Calculated properties

With r²SCAN, we obtain for GaAgGeS4 (space group #1) an electron mass 5° off the a-axis of 0.36 mₑ, an electron effective mass at 24° from the normal to the ac plane of 0.58 mₑ and a me* (11° from c*) of 0.71 mₑ.
With r²SCAN, we obtain for ThAs8O18 (space group C2/c) an electron effective mass along [010] of 3.8 mₑ, an effective mass mn* for electrons 14° away from [10−1] of 13 mₑ and an effective mass mn* for electrons 12° away from [101] of 17 mₑ.
Calculations on MgSO3 (space group #62) with r²SCAN yield an electron m* (∥ c) of 1.0 mₑ, an effective electron mass in the a direction of 1.2 mₑ and an electron effective mass along [010] of 3.2 mₑ.
With r2SCAN+rVV10, we obtain for Tl2POF5 (space group #107) a mn* parallel to the (001) plane of 0.45 mₑ and an electron m* (∥ c) of 1.6 mₑ.
Calculations on NbGaO4 (space group #109) with r²SCAN yield a mn* parallel to the (001) plane of 1.9 mₑ and an electron m* (∥ c) of 0.68 mₑ.
With r²SCAN, we obtain for Ho3InS6 (space group Pnnm) an electron m* (∥ c) of 0.32 mₑ, an effective electron mass in the a direction of 0.60 mₑ and an electron effective mass along [010] of 1.6 mₑ.
With r2SCAN+U, we obtain for MnKPO3F3 (space group #14) a me* (19° from c*) of 4.7 mₑ and an electron mass 19° off the a-axis of 45 mₑ.
With r2SCAN+rVV10, we obtain for C14H14O2S (space group #7) an electron effective mass along [010] of 3.7 mₑ, an effective electron mass at 8° to the c direction of 15 mₑ and an effective mass of conduction electrons along a direction inclined 8° to the reciprocal lattice vector a* of 47 mₑ.
Calculations on alpha-AgSO4 (space group #15) with r²SCAN yield an electron mass 2° off the a-axis of 1.3 mₑ, a me* (2° from c*) of 14 mₑ and an electron effective mass along [010] of 20 mₑ.
With r²SCAN, we obtain for CaAs3F15 (space group #19) an effective electron mass in the a direction of 1.8 mₑ, an electron effective mass along [010] of 4.9 mₑ and an electron m* (∥ c) of 5.1 mₑ.
With r2SCAN+rVV10, we obtain for Rb6I3Br2Cl (space group #12) an effective mass mn* for electrons 20° away from [10−1] of 0.36 mₑ, an effective mass mn* for electrons 21° away from [101] of 0.38 mₑ and an electron effective mass along [010] of 0.39 mₑ.
With r2SCAN+rVV10, we obtain for PNH3F5 (space group P21/c) an effective electron mass at 10° to the c direction of 0.58 mₑ, an electron effective mass along [010] of 0.59 mₑ and an effective mass of conduction electrons along a direction inclined 10° to the reciprocal lattice vector a* of 0.61 mₑ.
Calculations on Bi2V3P6O24 (space group #1) with r2SCAN+U yield a me* (24° from c*) of 21 mₑ and an electron mass 25° off the a-axis of 44 mₑ.
Calculations on RuCaO4 (space group #60) with r²SCAN yield an electron m* (∥ c) of 5.9 mₑ, an effective electron mass in the a direction of 7.3 mₑ and an electron effective mass along [010] of 13 mₑ.
With r2SCAN+rVV10, we obtain for ordered Y2Se2.5S0.5 (space group #12) an electron m* (∥ c) of 0.27 mₑ and an electron effective mass along [010] of 0.28 mₑ.
With r2SCAN+U, we obtain for RbMnP3O9 (space group R3) a mn* parallel to the (001) plane of 0.56 mₑ and an electron m* (∥ c) of 0.53 mₑ.
With r2SCAN+U, we obtain for FeMgF4 (space group #15) an effective mass mn* for electrons 17° away from [101] of 1.5 mₑ, an electron effective mass along [010] of 1.8 mₑ and an effective mass mn* for electrons 7° away from [10−1] of 1.9 mₑ.
Calculations on KTc(SO4)2 (space group R-3) with r²SCAN yield a mn* parallel to the (001) plane of 6.9 mₑ.
With r²SCAN, we obtain for PuYBaO6 (space group #163) a mn* parallel to the (001) plane of 18 mₑ and an electron m* (∥ c) of 28 mₑ.
With r²SCAN, we obtain for Cu4BaSeS2 (space group #123) a mn* parallel to the (001) plane of 0.24 mₑ.
With r²SCAN, we obtain for CuRb2Cl2F2 (space group #71) an effective electron mass in the a direction of 2.0 mₑ, an electron m* (∥ c) of 11 mₑ and an electron effective mass along [010] of 38 mₑ.
With r2SCAN+U, we obtain for V2O3F (space group #38) an electron effective mass along [010] of 3.1 mₑ, an electron m* (∥ c) of 6.8 mₑ and an effective electron mass in the a direction of 41 mₑ.
Calculations on NiCuI4 (space group #5) with r2SCAN+U+rVV10 yield an electron effective mass along [010] of 3.2 mₑ, an effective electron mass at 5° to the c direction of 4.5 mₑ and an effective mass of conduction electrons along a direction inclined 5° to the reciprocal lattice vector a* of 7.9 mₑ.
Calculations on AuLaTe2 (space group #113) with r2SCAN+rVV10 yield a mn* parallel to the (001) plane of 0.24 mₑ and an electron m* (∥ c) of 0.31 mₑ.
Calculations on Pu2URb3S6 (space group #12) with r2SCAN+rVV10 yield an effective electron mass in the a direction of 3.2 mₑ and an electron effective mass along [010] of 7.0 mₑ.
Calculations on BaF4 (space group R-3m) with r²SCAN yield an electron m* (∥ c) of 1.2 mₑ.
With r2SCAN+U, we obtain for PdNiNa2F8 (space group #65) an electron m* (∥ c) of 3.0 mₑ and an electron effective mass along [010] of 25 mₑ.
With r2SCAN+rVV10, we obtain for CdNa3K3Br8 (space group #166) a mn* parallel to the (001) plane of 0.46 mₑ and an electron m* (∥ c) of 0.52 mₑ.
With r²SCAN, we obtain for Ba7TiN6 (space group Pbcn) an electron m* (∥ c) of 0.64 mₑ, an effective electron mass in the a direction of 1.4 mₑ and an electron effective mass along [010] of 2.2 mₑ.
Calculations on CsP2IO8 (space group C2/m) with r²SCAN yield an electron effective mass along [010] of 0.38 mₑ and an electron mass 10° off the a-axis of 17 mₑ.
Calculations on LiHBrCl (space group #8) with r2SCAN+rVV10 yield an effective electron mass at 2° to the c direction of 0.28 mₑ, an electron effective mass along [010] of 0.62 mₑ and an effective mass of conduction electrons along a direction inclined 2° to the reciprocal lattice vector a* of 0.65 mₑ.
Calculations on C14H26Cl4Hg2N2O4P2S2 (space group P-1) with r2SCAN+rVV10 yield an effective mass mn* for electrons 8° away from [1−10] of 1.1 mₑ, an effective mass mn* for electrons 8° away from [110] of 1.9 mₑ and an effective electron mass along c* of 23 mₑ.